DFT results

compound & symmetry & system & method & remark & result \\
\hline
NbAs & I4$_{1}$md, no. 109 & free-standing [100] NW (diameter 0.44 nm), 3 atoms/cell, cell formula NbAs$_{2}$, 300 K, I ∥ wire axis & RPBE on rescaled r2SCAN geometries & not checked against measurements; very sensitive to the Fermi level & ballistic conductance G$_{b}$ with E$_{F}$ shifted by -0.2 eV 2.41 G₀; ballistic conductance G$_{b}$ with E$_{F}$ shifted by -0.1 eV 1.89 G₀; ballistic conductance G$_{b}$ with E$_{F}$ shifted by +0.1 eV 0.573 G₀; ballistic conductance G$_{b}$ with E$_{F}$ shifted by +0.2 eV 0.907 G₀ \\
MoP & P-6m2, no. 187 & free-standing [0001] NW (diameter 0.96 nm), 16 atoms/cell, cell formula Mo$_{8}$P$_{8}$, 300 K, I ∥ wire axis & RPBE on rescaled r2SCAN geometries & not checked against measurements; functionals differ widely on its moments & ballistic Landauer conductance 4.54 G₀; ballistic conductance per unit cross-sectional area 0.479 ×10¹⁵ S/m²; ballistic G/A as a fraction of the bulk value 0.650; conductivity normalised by its bulk value at the same constant τ 0.244; relative contribution of the majority spin channel to the total ballistic conductance 49 % \\
Mo & Im-3m, no. 229 & free-standing [100] NW (diameter 1.01 nm), 16 atoms/cell, 300 K, I ∥ wire axis & PBEsol on rescaled r2SCAN geometries & not checked against measurements & ballistic Landauer conductance 14.7 G₀; ballistic conductance per unit cross-sectional area 1.45 ×10¹⁵ S/m²; ballistic G/A as a fraction of the bulk value 1.11; conductivity normalised by its bulk value at the same constant τ 0.727 \\
Au & Fm-3m, no. 225 & free-standing [111] NW (diameter 1.47 nm), 69 atoms/cell, 300 K, I ∥ wire axis & r2SCAN & not checked against measurements; the k-mesh may miscount a channel & ballistic conductance G$_{b}$ with E$_{F}$ shifted by -0.2 eV 13.5 G₀; ballistic conductance G$_{b}$ with E$_{F}$ shifted by -0.1 eV 12.5 G₀; ballistic conductance G$_{b}$ with E$_{F}$ shifted by +0.1 eV 10.6 G₀; ballistic conductance G$_{b}$ with E$_{F}$ shifted by +0.2 eV 11.8 G₀ \\
Al & Fm-3m, no. 225 & free-standing [111] NW (diameter 0.59 nm), 12 atoms/cell, 300 K, I ∥ wire axis & PBEsol on rescaled r2SCAN geometries & not checked against measurements; partly reconstructed from the ideal cut; gapped, so only thermal carriers conduct and the value is very unsure & ballistic Landauer conductance 0.0060 G₀; ballistic conductance per unit cross-sectional area 0.0017 ×10¹⁵ S/m²; ballistic G/A as a fraction of the bulk value 0.0011; conductivity normalised by its bulk value at the same constant τ 0.0002 \\
Pd2Si & P-62m & free-standing 0.45 nm diameter [0001] nanowire, 4 atoms per repeat, as Pd2Si2, 300 K, current along the wire & RPBE on rescaled r2SCAN geometries & not checked against measurements; partly reconstructed from the ideal cut & ballistic conductance G$_{b}$ with E$_{F}$ shifted by -0.2 eV 0.411 G₀; ballistic conductance G$_{b}$ with E$_{F}$ shifted by -0.1 eV 0.0130 G₀; ballistic conductance G$_{b}$ with E$_{F}$ shifted by +0.1 eV 0.0280 G₀; ballistic conductance G$_{b}$ with E$_{F}$ shifted by +0.2 eV 0.795 G₀ \\
AlNi & Pm-3m, no. 221 & free-standing [110] NW (diameter 0.61 nm), 10 atoms/cell, cell formula Al$_{5}$Ni$_{5}$, 300 K, I ∥ wire axis & r2SCAN & not checked against measurements; magnetic here, unlike the bulk, perhaps spuriously; functionals differ widely on its moments; its moments gain little, and may vanish with more k-points & ballistic Landauer conductance 4.00 G₀; ballistic conductance per unit cross-sectional area 1.07 ×10¹⁵ S/m²; ballistic G/A as a fraction of the bulk value 1.04; conductivity normalised by its bulk value at the same constant τ 0.792; relative contribution of the majority spin channel to the total ballistic conductance 54 % \\
Os & P6$_{3}$/mmc, no. 194 & free-standing [0001] NW (diameter 0.73 nm), 13 atoms/cell, 300 K, I ∥ wire axis & PBEsol + non-self-consistent spin-orbit coupling on rescaled r2SCAN geometries & not checked against measurements; functionals differ widely on its moments & ballistic conductance G$_{b}$ with E$_{F}$ shifted by -0.2 eV 6.14 G₀; ballistic conductance G$_{b}$ with E$_{F}$ shifted by -0.1 eV 7.36 G₀; ballistic conductance G$_{b}$ with E$_{F}$ shifted by +0.1 eV 5.48 G₀; ballistic conductance G$_{b}$ with E$_{F}$ shifted by +0.2 eV 5.69 G₀ \\